Calculated properties

a free-standing (101) slab of tetragonal (P42/nmc) ZrO2 with 5 cation layers (indexed on a 3.6 × 3.6 × 5.2 Å cell, with 6 H2O taken up on each face per 45 Å² cell) was studied in r2SCAN+rVV10 (remark: the same calculation in HSE06 missed its lab check; some molecules are loosely bound and turn easily; sensitive to the arrangement of H; the k-mesh can miss a band edge), where its IP (bulk VBM, average of both sides) equals 5.79 eV.